Computed values

Formula & Space group & Functional & Result \\
\hline
Ga3RuBa & Pm-3m & r2SCAN & n(Ga 4p) per atom summed over filled states 2.1; occupied Ga 4p band center relative to the Fermi level -2.94 eV \\
ScGdO3 & R-3c & r2SCAN & n(Gd 5d) per atom summed over filled states 1.2; mean energy of the filled gadolinium 5d states measured from the valence band edge -2.40 eV; n(Gd 4f) per atom summed over filled states 7.1; mean energy of the filled gadolinium 4f states measured from the valence band edge -2.82 eV; n(Sc 3d) per atom summed over filled states 1.2; mean energy of the filled scandium 3d states measured from the valence band edge -2.52 eV \\
Cr2BiAcO6 & R3 & r2SCAN+U & n(Bi 6s) per atom summed over filled states 1.8; mean energy of the filled bismuth 6s states measured from the valence band edge -8.90 eV; n(Bi 6p) per atom summed over filled states 1.3; mean energy of the filled bismuth 6p states measured from the valence band edge -4.07 eV; n(Cr 3d) per atom summed over filled states 4.1; mean energy of the filled chromium 3d states measured from the valence band edge -2.30 eV \\
Mn4Co5Ga & P4/mmm & r2SCAN & n(Ga 4p) per atom summed over filled states 2.6; occupied Ga 4p band center relative to the Fermi level -4.12 eV \\
Cu2Y2O2SeS & P4mm & r2SCAN & n(Y 4d) per atom summed over filled states 1.3; mean energy of the filled yttrium 4d states measured from the valence band edge -4.34 eV; n(Cu 3d) per atom summed over filled states 9.8; mean energy of the filled copper 3d states measured from the valence band edge -2.14 eV; n(O 2p) per atom summed over filled states 4.9; mean energy of the filled oxygen 2p states measured from the valence band edge -3.96 eV \\
Ga4Ag6Sr & P-6m2 & r2SCAN & n(Ag 4d) per atom summed over filled states 9.8; occupied Ag 4d band center relative to the Fermi level -5.26 eV; n(Ga 4s) per atom summed over filled states 1.4; occupied Ga 4s band center relative to the Fermi level -6.43 eV; n(Ga 4p) per atom summed over filled states 2.6; occupied Ga 4p band center relative to the Fermi level -3.05 eV \\
Sc4AsSe3 & Cmmm & r2SCAN & n(Se 4p) per atom summed over filled states 4.8; occupied Se 4p band center relative to the Fermi level -5.11 eV \\
NbTa3 & P4/mmm & r2SCAN & n(Ta 5d) per atom summed over filled states 4.0; occupied Ta 5d band center relative to the Fermi level -1.68 eV; n(Nb 4d) per atom summed over filled states 4.3; occupied Nb 4d band center relative to the Fermi level -1.71 eV \\